Calculated properties

When the chlorine-magnesium pair (Cl_O–Mg_Ga) in monoclinic gallium oxide (charge +1, spin 1/2, on the O site with 3 Ga at a mean 1.91 Å and the Ga site with 6 O at a mean 2.00 Å, about C1 symmetry, nucleus: Ga with 4 O at 1.81 to 1.92 Å, 1.92 Å from the atom with the most spin) is calculated with DD-PBE0 on HSE06 geometries, the ⁶⁹Ga quadrupole coupling constant is 30.8 MHz and the site spin magnetisation (Voronoi-cell integration) is -0.005 electrons.